First-principles data

formula & symmetry & system & method & remark & result \\
\hline
monoclinic HfO2 & P21/c & Ba on Hf's site next to Nb on Hf's site, charge -1, atom: Nb with 7 O at 1.87 to 2.37 Å, part of the defect & r2SCAN ΔSCF & such values missed their lab check, which had only other elements & core-level Nb 3d binding-energy shift (relative to Nb on Hf's site at charge +1) -0.75 eV; initial-state part of the Nb 3d shift (relative to Nb on Hf's site at charge +1) -0.79 eV; final-state (screening) part of the Nb 3d shift (relative to Nb on Hf's site at charge +1) 0.04 eV \\
m-ZrO$_2$ & - & Nb–F defect pair (Nb$_\text{Zr}$–F$_\text{i}$), charge 0, atom: Nb with 7 O at 1.92 to 2.30 Å, part of the defect & HSE06 ΔSCF on r2SCAN geometries & such values missed their lab check, which had only other elements & core-level Nb 3d binding-energy shift (relative to Nb on Zr's site at charge +1) -0.30 eV \\